At the GGA-PBEsol level, PuRu3C in Pm-3m, No. 221 shows a lowest zone-center optical phonon frequency (negative if imaginary) of 112.7 cm⁻¹.

According to SevenNet-0 (machine-learned potential), HfVIr6 in Fm-3m, No. 225 has a lowest zone-center optical phonon frequency (negative if imaginary) of 41.19 cm⁻¹.